First-principles data

hexagonal TiAl (titanium monoaluminide) (space group P$\bar{6}$m2), (11$\bar{2}$0) slab, slab thickness = 8.5 Å by DFT-PBEsol => nearest-neighbor distance averaged over all atoms 2.709 Å, slab thickness between the outermost nuclei 6.985 Å, shortest interatomic distance d$_{min}$ 2.676 Å